Calculations on tungsten incorporated on the niobium sublattice in Nb-Mo compound NbMo7 in P4/mmm (1 in 4) with r2SCAN meta-GGA yield a substitution energy of 0.41 eV.